crystal & space group & case & functional & remark & result \\
\hline
α-cristobalite SiO2(101) with 4.9 single silanols per nm² & - & band of the torsion of OH bonded to Si (the 3rd highest in wavenumber of 3 such; one mode per cell) at the reacting site after the step O-H* + SiMe2(NMe2)2 → O-SiMe(NMe2)2* + CH4, 1.6 nm² cell & r2SCAN+rVV10 & not checked against measurements; the product may have lower forms; less sure, as it couples to atoms that were held & surface-normal component of the infrared intensity per cell 4.8 km/mol \\
GaInO$_4$Zn & R3m & O-site Se ($\mathrm{Se_{O}}$), neutral defect at the Ga1Zn3-coordinated O site, ordered configuration & HSE06 & its small supercell probably lowers the symmetry & on-site spring constant k$_{min}$ of selenium in the most compliant direction 13.7 eV/Å²; intermediate principal on-site spring constant k$_{mid}$ of selenium 15.0 eV/Å²; Se self-force constant along the stiffest principal axis 15.0 eV/Å² \\
(0001)-oriented Ru with a (2×2) superstructure of hcp-bound O (one O per four surface Ru atoms) & - & reaction MoF6 → MoF5* + F*, cell footprint 1.01 nm², gas pressure set to 10 Pa & transition-state theory on optB88-vdW//r2SCAN+rVV10 & r2SCAN+rVV10 missed its lab check on sticking probabilities; a structure isn't fully relaxed; the product can fall back, so it assumes a further step that takes 1 s & log10 of the net rate per site in s⁻¹ at 150 °C, ignoring competing reactions 4.2; log10 of the net rate per site in s⁻¹ at 250 °C, ignoring competing reactions 3.0; log10 of the net rate per site in s⁻¹ at 350 °C, ignoring competing reactions 0.6; log10 of the net rate per site in s⁻¹ at 450 °C, ignoring competing reactions -1.1 \\
fluorinated monoclinic HfO2(001), with 7.6 bridging F per nm² & - & etch step HF(g) → F (on 1 Hf) + H (on 1 O) (HF splitting its H-F bond, starting over Hf and O), 1.06 nm² cell & r2SCAN+rVV10 & not checked against measurements; the surface is metastable, as it has a lower form & reaction energy relative to the separated reactants -1.67 eV \\
β-N$_4$Si$_3$ & - & C-Al pair ($\mathrm{C_{Si}}$–$\mathrm{Al_{Si}}$), charge 0, spin 1/2, about C1 symmetry, nucleus: Si with 4 N at 1.72 to 1.74 Å, 1.72 Å from the atom with the most spin, the higher in isotropic coupling's size of 2 such & HSE06 & the isotropic part lacks core polarization & isotropic ²⁹Si hyperfine parameter A$_{iso}$ 31.2 MHz; ²⁹Si anisotropic hyperfine parameter b (with A∥ = a + 2b) 0.62 MHz \\
bare Si(100), with buckled dimers (p(2×2)) & - & surface Si atom (bonded to 3 Si, and to Al of the adsorbate; 0.2 Å below the adsorbate-free surface's top heavy atom) beside intact adsorbed AlMe2Cl, coverage 0.85 per nm² & r2SCAN ΔSCF on r2SCAN+rVV10 geometries & its lab check passed, but had no case like this; partly dissociated, with a bond stretched by over 18%; at best metastable, as a reacted form is lower & BE(Si 2p3/2) relative to E$_{vac}$ of the surface prior to adsorption (single-line experimental calibration) 103.92 eV; XPS chemical shift of Si 2p3/2 from the substrate component -0.33 eV; initial-state Si 2p3/2 chemical shift referenced to the substrate signal -0.38 eV; Si 2p3/2 XPS shift due to final-state effects, measured from the substrate's own peak 0.05 eV \\
the aqueous oxidation of the Si-Si bond of Si(SiH3)F2-SiH3 (a cluster model of silicon) by H2O2 with F⁻ & - & 3 further explicit waters, etchant at 1 mol/L, its parts already together, multistep oxidation & LC-ωPBE-D3(BJ)/SMD//B3LYP-D4 & this method missed its lab check & G$_{rel}$ of the reactant complex (RC) at 25 °C, with the infinitely separated reactants set to zero 20.0 kJ mol⁻¹; Gibbs free energy of the first transition state (Si-O bond formation and 2 H transfers) relative to the separated reactants at 25 °C 17.6 kJ mol⁻¹; free energy ΔG of the reaction intermediate referenced to infinitely separated reactants (adduct, 25 °C) 9.2 kJ mol⁻¹; relative free energy ΔG of transition state 2 (3 H transfers accompanying Si–O formation and rupture of Si–Si and O–O) at 25 °C with the separated reactants taken as zero 56.8 kJ mol⁻¹; Gibbs free energy change from the separated reactants to the product complex at 25 °C -546.9 kJ mol⁻¹ \\